CdGa4S7 in C2/c was studied in r²SCAN, where its S-site bond distance averaged over the first neighbor shell equals 2.280 Å.
C13H10N4S5 in C2 was studied in r2SCAN+D3(BJ), where its S-site bond distance averaged over the first neighbor shell equals 1.658 Å.
K4ThS4 in C2/m was studied in HSE, where its S-site bond distance averaged over the first neighbor shell equals 3.018 Å.
C14H10N4S4 in C2/m was studied in r2SCAN+D3(BJ), where its S-site bond distance averaged over the first neighbor shell equals 1.696 Å.
Pb2S3 in P2_1/c was studied in HSE, where its S-site bond distance averaged over the first neighbor shell equals 2.703 Å.
Within HSE, CdMgS2 in Cmc2_1 (remark: doubtful: the result may have an error that comes from the set-up or the analysis) is found to have a S-site bond distance averaged over the first neighbor shell of 2.463 Å.
Mg3Nb2S8 in C2/m was studied in HSE, where its S-site bond distance averaged over the first neighbor shell equals 2.488 Å.
TiNbS4 in C2/m was studied in GGA-PBEsol, where its S-site bond distance averaged over the first neighbor shell equals 2.405 Å.
Within HSE, BaSiS3 in C2/m is found to have a S-site bond distance averaged over the first neighbor shell of 2.121 Å.
Within rVV10, C16H8F2N2S2 in P2_1/c is found to have a S-site bond distance averaged over the first neighbor shell of 1.677 Å.
Pd2PtCd2S8 in C2/m was studied in r²SCAN, where its S-site bond distance averaged over the first neighbor shell equals 2.484 Å.
Within r²SCAN, CaNb2S6 in C2/m is found to have a S-site bond distance averaged over the first neighbor shell of 2.414 Å.